Task: estimate the r²SCAN ΔSCF on r²SCAN+rVV10 geometries result for a surface Pt atom (bonded to H and 9 Pt; 0.1 Å above the adsorbate-free surface's top heavy atom; one of 3 alike) beside the adsorbed product of the step NH3 → NH2* + H* (NH3 dissociates at a bond to H) on bare Pt(111) (coverage 0.94 per nm²) (remark: the program warned about the relaxation's electronic state; the product may have lower forms).
Answer: Pt 4f7/2 BE (vs. EF, one-point calibration to experiment) 70.87 eV, Pt 4f7/2 chemical shift referenced to the substrate's own Pt 4f7/2 line -0.19 eV, initial-state contribution to the Pt 4f7/2 core-level shift relative to the substrate peak -0.40 eV and Pt 4f7/2 final-state shift vs. the substrate line 0.21 eV